Calculations on rhombohedral Ag3Au3Nb2Te8 [R3m] (temperature: 300, bands: hse06, carriers: holes, doping: 19) with AMSET without the carriers' screening of phonons (r2SCAN's bands fitted to HSE06's, with spin-orbit coupling) yield an AMSET hole drift mobility at room temperature of 219 cm² V⁻¹ s⁻¹, a hole mobility μh at room temperature along the second-highest-mobility axis (AMSET) of 223 cm² V⁻¹ s⁻¹, a polar optical phonon (POP) fraction of intrinsic hole scattering at room temperature of 90 %, a Fröhlich scattering rate for holes in the pristine material at room temperature of 17.2 per ps, an AMSET carrier mobility at a p-type doping level of 10¹⁹ cm⁻³ and T = 300 K of 112 cm² V⁻¹ s⁻¹ and a p-type conductivity at p = 10¹⁹ cm⁻³ and 300 K (AMSET) of 179 S/cm.
Calculations on monoclinic Sb2Zn [P2_1/c] (temperature: 300, bands: hse06, carriers: holes, doping: 19) with AMSET without the carriers' screening of phonons (r2SCAN's bands fitted to HSE06's, with spin-orbit coupling) yield an AMSET hole drift mobility at room temperature of 655 cm² V⁻¹ s⁻¹, a hole mobility μh at room temperature along the second-highest-mobility axis (AMSET) of 404 cm² V⁻¹ s⁻¹, a polar optical phonon (POP) fraction of intrinsic hole scattering at room temperature of 75 %, a Fröhlich scattering rate for holes in the pristine material at room temperature of 8.0 per ps, an AMSET carrier mobility at a p-type doping level of 10¹⁹ cm⁻³ and T = 300 K of 276 cm² V⁻¹ s⁻¹ and a p-type conductivity at p = 10¹⁹ cm⁻³ and 300 K (AMSET) of 443 S/cm.
With AMSET without the carriers' screening of phonons (r2SCAN's bands fitted to HSE06's, with spin-orbit coupling), we obtain for tetragonal AgAlHg2Te4 [I-42m] (temperature: 300, bands: hse06, carriers: holes, doping: 19) an AMSET hole drift mobility at room temperature of 37 cm² V⁻¹ s⁻¹, a hole mobility μh at room temperature along the second-highest-mobility axis (AMSET) of 34 cm² V⁻¹ s⁻¹, a polar optical phonon (POP) fraction of intrinsic hole scattering at room temperature of 96 %, a Fröhlich scattering rate for holes in the pristine material at room temperature of 84.9 per ps, an AMSET carrier mobility at a p-type doping level of 10¹⁹ cm⁻³ and T = 300 K of 33 cm² V⁻¹ s⁻¹ and a p-type conductivity at p = 10¹⁹ cm⁻³ and 300 K (AMSET) of 52 S/cm.
Calculations on RbGe3As3 [Pnma] (temperature: 300, bands: hse06, carriers: holes, doping: 19) with AMSET without the carriers' screening of phonons (r2SCAN's bands fitted to HSE06's, with spin-orbit coupling) yield an AMSET hole drift mobility at room temperature of 15 cm² V⁻¹ s⁻¹, a hole mobility μh at room temperature along the second-highest-mobility axis (AMSET) of 19 cm² V⁻¹ s⁻¹, a polar optical phonon (POP) fraction of intrinsic hole scattering at room temperature of 90 %, a Fröhlich scattering rate for holes in the pristine material at room temperature of 94.3 per ps, an AMSET carrier mobility at a p-type doping level of 10¹⁹ cm⁻³ and T = 300 K of 11 cm² V⁻¹ s⁻¹ and a p-type conductivity at p = 10¹⁹ cm⁻³ and 300 K (AMSET) of 18 S/cm.
With AMSET in r2SCAN, we obtain for trigonal AgPt2Sn3Th2Tm [P3m1] (temperature: 300, carriers: holes, doping: 19) an AMSET hole drift mobility at room temperature of 492 cm² V⁻¹ s⁻¹, an AMSET-predicted Seebeck coefficient α at nh = 10¹⁹ cm⁻³ and T = 300 K of 312 μV K⁻¹ and a maximum p-type power factor at room temperature from AMSET of 74.2 μW/(cm K²).
With AMSET without the carriers' screening of phonons (r2SCAN's bands fitted to HSE06's, with spin-orbit coupling), we obtain for B1 PbTe (temperature: 300, bands: hse06, carriers: holes, doping: 19) an AMSET hole drift mobility at room temperature of 854 cm² V⁻¹ s⁻¹, a hole mobility μh at room temperature along the second-highest-mobility axis (AMSET) of 854 cm² V⁻¹ s⁻¹, a polar optical phonon (POP) fraction of intrinsic hole scattering at room temperature of 96 %, a Fröhlich scattering rate for holes in the pristine material at room temperature of 32.0 per ps, an AMSET carrier mobility at a p-type doping level of 10¹⁹ cm⁻³ and T = 300 K of 575 cm² V⁻¹ s⁻¹ and a p-type conductivity at p = 10¹⁹ cm⁻³ and 300 K (AMSET) of 921 S/cm. When PbTe (Fm-3m) is measured, the hole mobility is 750 cm²/(V s) (halite, 298 K).
Calculations on trigonal AgScSe2 [P-3m1] with AMSET without the carriers' screening of phonons (r2SCAN's bands fitted to HSE06's, with spin-orbit coupling) yield an AMSET hole drift mobility at room temperature of 101 cm² V⁻¹ s⁻¹, a maximum p-type power factor at room temperature from AMSET of 2.9 μW/(cm K²), an AMSET-predicted Seebeck coefficient α at nh = 10¹⁹ cm⁻³ and T = 300 K of 157 μV K⁻¹, a p-type zT_max at room temperature for an assumed κ_lat of 0.08, a hole mobility μh at room temperature along the second-highest-mobility axis (AMSET) of 126 cm² V⁻¹ s⁻¹ and a Fröhlich scattering rate for holes in the pristine material at room temperature of 53.2 per ps.
With AMSET in r2SCAN, we obtain for pseudobrookite-type Al2O5Ti (temperature: 300, carriers: holes, doping: 19) an AMSET hole drift mobility at room temperature of 55 cm² V⁻¹ s⁻¹, an AMSET-predicted Seebeck coefficient α at nh = 10¹⁹ cm⁻³ and T = 300 K of 292 μV K⁻¹ and a maximum p-type power factor at room temperature from AMSET of 6.4 μW/(cm K²).
Calculations on rhombohedral Ag3As12Ge3KSi3Sn4 [R3] (temperature: 300, bands: hse06, carriers: holes, doping: 19) with AMSET without the carriers' screening of phonons (r2SCAN's bands fitted to HSE06's, with spin-orbit coupling) yield an AMSET hole drift mobility at room temperature of 70 cm² V⁻¹ s⁻¹, a hole mobility μh at room temperature along the second-highest-mobility axis (AMSET) of 40 cm² V⁻¹ s⁻¹, a polar optical phonon (POP) fraction of intrinsic hole scattering at room temperature of 87 %, a Fröhlich scattering rate for holes in the pristine material at room temperature of 31.1 per ps, an AMSET carrier mobility at a p-type doping level of 10¹⁹ cm⁻³ and T = 300 K of 50 cm² V⁻¹ s⁻¹ and a p-type conductivity at p = 10¹⁹ cm⁻³ and 300 K (AMSET) of 80 S/cm.
With AMSET (r2SCAN's bands fitted to HSE06's, with spin-orbit coupling), we obtain for triclinic BiKO6SrTe [P-1] (temperature: 300, bands: hse06, carriers: holes, doping: 19) an AMSET hole drift mobility at room temperature of 26 cm² V⁻¹ s⁻¹, a hole mobility μh at room temperature along the second-highest-mobility axis (AMSET) of 14 cm² V⁻¹ s⁻¹, a polar optical phonon (POP) fraction of intrinsic hole scattering at room temperature of 96 %, a Fröhlich scattering rate for holes in the pristine material at room temperature of 98.2 per ps, an AMSET carrier mobility at a p-type doping level of 10¹⁹ cm⁻³ and T = 300 K of 36 cm² V⁻¹ s⁻¹ and a p-type conductivity at p = 10¹⁹ cm⁻³ and 300 K (AMSET) of 58 S/cm.
Calculations on cubic CoGeTa [F-43m] (temperature: 300, bands: hse06, carriers: holes, doping: 19) with AMSET without the carriers' screening of phonons (r2SCAN's bands fitted to HSE06's, with spin-orbit coupling) yield an AMSET hole drift mobility at room temperature of 104 cm² V⁻¹ s⁻¹, a hole mobility μh at room temperature along the second-highest-mobility axis (AMSET) of 104 cm² V⁻¹ s⁻¹, a polar optical phonon (POP) fraction of intrinsic hole scattering at room temperature of 93 %, a Fröhlich scattering rate for holes in the pristine material at room temperature of 15.9 per ps, an AMSET carrier mobility at a p-type doping level of 10¹⁹ cm⁻³ and T = 300 K of 64 cm² V⁻¹ s⁻¹ and a p-type conductivity at p = 10¹⁹ cm⁻³ and 300 K (AMSET) of 102 S/cm.
Calculations on FeTiTe [F-43m] (temperature: 300, bands: hse06, carriers: holes, doping: 19) with AMSET without the carriers' screening of phonons (r2SCAN's bands fitted to HSE06's, with spin-orbit coupling) yield an AMSET hole drift mobility at room temperature of 56 cm² V⁻¹ s⁻¹, a hole mobility μh at room temperature along the second-highest-mobility axis (AMSET) of 56 cm² V⁻¹ s⁻¹, a polar optical phonon (POP) fraction of intrinsic hole scattering at room temperature of 77 %, a Fröhlich scattering rate for holes in the pristine material at room temperature of 20.8 per ps, an AMSET carrier mobility at a p-type doping level of 10¹⁹ cm⁻³ and T = 300 K of 45 cm² V⁻¹ s⁻¹ and a p-type conductivity at p = 10¹⁹ cm⁻³ and 300 K (AMSET) of 72 S/cm.